Computed values

beta-silicon nitride, (0001) surface, slab thickness = 5.9 Å by PBE+D3(BJ) (remark: doubtful: it includes the strain energy of another functional's geometry) => surface energy 3.1 J/m2; vs observed: Si3N4 (phase not stated): mean surface energy = 1.8 J/m² (clean powder)
MnZn (space group Pm-3m), (110) surface, 10.4 Å film by PET-OMat-S (machine-learned potential) => surface energy 1.4 J/m2